Formula; Case; Method; Remark; Cl 2p3/2 core ionization energy (relative to the vacuum level of the surface with no adsorbate, calibrated using one experimental peak) [eV]
bare monoclinic-phase ZrO2 (-111) substrate; "Cl atom (bonded to B, and to Zr of the surface; one of 2 alike) of intact adsorbed BCl3, at a coverage of 0.75/nm²"; r²SCAN ΔSCF on r²SCAN+rVV10 geometries; its lab check passed, but had no case like this; 203.99
bare monoclinic-phase HfO2 (001) substrate; Cl atom (bonded to Al) of intact adsorbed AlCl3, at a coverage of 0.95/nm²; HSE06 ΔSCF on r²SCAN+rVV10 geometries; "its lab check passed, but had no case like this; the surface is metastable, as it has a lower form; at best metastable, as a reacted form is lower"; 203.52
hydroxylated wurtzite ZnO(10-10), with 3.0 terminal OH, 3.0 bridging OH and 3.0 H2O per nm²; "Cl atom (bonded to Zn of the surface; accepting 2 H bonds from O) of reacted MoO2Cl2 (split into ClHMoO3 (with OH from the slab, with no bond to the surface) and Cl (on Zn)), coverage 0.75 per nm²"; PBEsol ΔSCF on r²SCAN+rVV10 geometries; "its lab check passed, but had no case like this; other products may be lower"; 203.31
hydroxylated α-Al2O3(1-102) surface with 4.1 terminal and 4.1 bridging OH groups per nm²; "Cl atom (in ClH2Si; bonded to Si) of reacted SiH2Cl2 (split into ClH2Si (on O) and Cl (on Al)), at a coverage of 0.82/nm²"; r²SCAN ΔSCF on r²SCAN+rVV10 geometries; "its lab check passed, but had no case like this; other products may be lower"; 205.98